transition-state theory on ωB97M-V//r2SCAN+rVV10 run on hydroxylated hexagonal La2O3(0001) (10.0 OH nm⁻²), reaction O-H* + AlEt3 → O-AlEt2* + C2H6 (first ligand exchange), 1.20 nm² cell (remark: r2SCAN+rVV10 missed its lab check on barriers) finished: log₁₀ of the first-order rate constant for reaction from the adsorbed state, in s⁻¹, at 100 °C = 4.3, log₁₀ of the first-order rate constant for reaction from the adsorbed state, in s⁻¹, at 200 °C = 6.0, log₁₀ of the first-order rate constant for reaction from the adsorbed state, in s⁻¹, at 300 °C = 7.0, log₁₀ of the first-order rate constant for reaction from the adsorbed state, in s⁻¹, at 400 °C = 7.8